Simulation summary

Crystal	Symmetry	Method	E_form [eV/atom]
Sn₃AlLiO₈	P6₃mc, no. 186	hybrid DFT (HSE06)	-1.94
ReSn₃In₃Si₂O₉	R3m, no. 160	r2SCANh	-1.76
PdCuBrCl₃	Pbam, no. 55	r2SCAN+rVV10	-0.64
Mg6Cr2S9	P-31m	DFT (r2SCAN)	-1.45
Heusler Ru2HfSn	Fm-3m	r2SCAN+rVV10	-0.71
ZrMg₄N₄	P1̄, no. 2	DFT (r2SCAN)	-1.11
MoTiLaCaO₆	P2₁, no. 4	r2SCAN+U	-3.21
Re₂WTa₃C	Fd3̄m, no. 227	DFT (r2SCAN)	-0.34
Zr₃PbSr₂O₉	Pnma, no. 62	DFT (r2SCAN)	-3.30
InBiS₂	Cmcm, no. 63	r2SCAN+rVV10	-0.53
Ba₆LaYB₆O₁₈	R3̄, no. 148	DFT (r2SCAN)	-3.15
FeMnSi₃	P4̄c2, no. 116	DFT (r2SCAN)	-0.12